| formula | case | theory | remark | result |
|---|---|---|---|---|
| amorphous Ga-Zn oxide (Ga:Zn = 5:1) | O atom (bonded to 3 Ga at 1.82 to 1.96 Å), defect-free, quenched sample 4 | DFT-r2SCAN | such values missed their lab check; a learned potential made the glass | ¹⁷O QCC (C_Q) 6.06 MHz; quadrupole asymmetry parameter η 0.36 |
| amorphous In-Ga-O with In:Ga = 1:2 | O atom (bonded to 3 Ga; 1.62 Å from the defect) at an O vacancy holding two H (charge +2; as one H on metal and a hydroxyl; the missing O was bonded to 2 In and 1 Ga; nearest metals Ga at 1.9 Å, In at 2.3 Å, In at 2.4 Å, In at 3.4 Å and Ga at 3.5 Å) | HSE06 on r2SCAN geometries | such values missed their lab check; a learned potential made the glass; includes a lasting rearrangement of the glass | ¹⁷O QCC (C_Q) 3.63 MHz |